DFT results

crystal, space group, functional, total magnetic moment per atom [μB/atom]
cubic Mg₂₆NaSe₂₆I, "F4̄3m, No. 216", HSEsol, 0.00
triclinic NbTe₂I₂, "P1̄, No. 2", r2SCAN+rVV10, 0.00
triclinic BiCa₁₆Si₇O₃₁F, "P1, No. 1", PBE0, 0.00
trigonal Hf₉Mg₂LiN₁₂, "P3̄m1, No. 164", r2SCAN, 0.00